Simulation summary

Compound & Case & Functional & Remark & Length of the shortest titanium–oxygen bond [Å] & Length of the longest titanium–oxygen bond [Å] & Bond length between surface Ti and adsorbate N [Å] \\
\hline
bare anatase TiO2(101) & surface Ti atom (bonded to 3 O, and to N of the adsorbate; 0.9 Å above the adsorbate-free surface's top heavy atom) beside the adsorbed product of the step Hf(NMe2)3* → Hf(NMe2)2* + NMe2* (earlier: Hf(NMe2)4 dissociates at its bond to NMe2), coverage 0.86 per nm² & r2SCAN+rVV10 & the product may have lower forms & 1.73 & 1.93 & 1.89 \\